Simulation summary

According to r2SCAN+rVV10, initially bare monoclinic WO3(001), after replacing 5.5 O per nm² by 2 Cl each (1.08 nm² cell) (remark: a rebuilt layer, which a real surface needn't reach; from a provisional projection) has an initial mean ICOHP of intact W–O backbonds, surface W later bonded to 1 added Cl of -6.56 eV and an avg. ICOHP (W–O back bonds, intact), after modification, surface W bound to 1 added Cl of -7.14 eV.

At the r2SCAN+rVV10 level, hydroxylated α-Al2O3(1-102), with 4.1 terminal OH and 4.1 bridging OH per nm², after adsorbing 4.9 HCl per nm² (1.22 nm² cell) (remark: from a provisional projection; the starting surface has a lower form) shows an initial mean ICOHP of intact Al–O backbonds, surface Al later bonded to 1 added Cl of -4.88 eV and an avg. ICOHP (Al–O back bonds, intact), after modification, surface Al bound to 1 added Cl of -4.46 eV.

At the r2SCAN+rVV10 level, Br-substituted hydroxylated MgO(111) (13.1 bridging OH/nm² before substitution, 1.1 OH/nm² replaced) (0.92 nm² cell) (remark: from a provisional projection) shows an initial mean ICOHP of intact Mg–O backbonds, surface Mg later bonded to 1 added Br of -1.42 eV and an avg. ICOHP (Mg–O back bonds, intact), after modification, surface Mg bound to 1 added Br of -1.46 eV.